Calculated properties

We ran optB88-vdW on Mg5Zn (space group Pmmm) and found that its density of states within about 0.4 eV of the Fermi level is 0.396 states/eV per atom.
We ran r2SCAN on SrAu2SnSe4 (space group I222) and found that its bulk modulus is 25 GPa.
We ran rMS-RPBEl on the (0 1 0) surface of Ba2SrWO6 (space group C2/m) (film thickness 9.0 Å) and found that its electron affinity is 2.18 eV.
We ran LDA on a neutral Y-on-Bi antisite in YGeBi (space group Cmcm) (30-atom cell) and found that its density of states within about 0.4 eV of the Fermi level is 0.423 states/eV per atom.
When Hf_Nb (site 1 of 2) in NbSe2 (space group P6_3/mmc) (substitution level 1/12) is calculated with GFN1-xTB (tight binding) (remark: doubtful: it relaxed to a cell whose proportions differ from the given one's by over 8%), the density of states within about 0.4 eV of the Fermi level is 1.040 states/eV per atom.
We ran LDA on the (10-11) surface of Co5Te6 (space group R-3) (film thickness 5.4 Å) (remark: doubtful: it includes the strain energy of another functional's geometry) and found that its surface energy is 0.66 J/m².
When Ba3Cu6SiGe2 (space group C2/m) is calculated with PBEsol+D3(BJ), the computed band gap is 0.00 eV.
We ran PBEsol+DMFT on BaRu2O6 (space group Pbam) and found that its largest lasting moment of a d shell in the paramagnet is 0.522 μB, its largest instantaneous moment of a d shell is 1.763 μB and its mass enhancement of the quasiparticles is 1.467.